DFT results

Crystal	Space group	Functional	E(VB) − E(VB−1) [eV]
Rb2NbF7	C2/c	r2SCAN	0.00